Simulation summary

Formula, Symmetry, Case, Theory, Remark, Bulk modulus B0 [GPa]
MoMnAs, P4/nmm, -, PET-OMat-S (machine-learned potential), not the ground state, 110
In₃AlNP₃, P3m1, -, DFT-r2SCAN, -, 82
Fe₇Ir, P4/mmm, -, DFT-PBEsol, -, 213
AuCu₂Al, P4/mmm, lattice fixed to that of PdCu₂Al, DFT-PBEsol, -, 204
Cu₇Ag, Fm-3m, lattice fixed to that of Pd₇Ag, DFT (LDA), -, 48
Ba4CuAuBi2, P4/mmm, -, PET-OMat-S (machine-learned potential), -, 27
Y₂Ni₂Ga₃, C2/m, -, PET-OMat-S (machine-learned potential), -, 90
Sr₃Cu₂Sn₂, Immm, -, PET-MAD-S 1.6 (machine-learned potential), -, 38
InAlTe₂, R-3m, -, DFT-r2SCAN, -, 38
LaCo₃CuC, P6/mmm, -, MACE-MPA-0 (machine-learned potential), -, 139
La₃Co₂NiSn₃, P-62m, -, DFT-PBEsol, -, 94
CuIn₃Sb₂S₂, P-4m2, -, PET-OMAD-S (machine-learned potential), -, 53